First-principles data

Q: What does GGA-PBEsol give for As2In4NP in #6?
A: The volume is 23.9 Å³ per atom.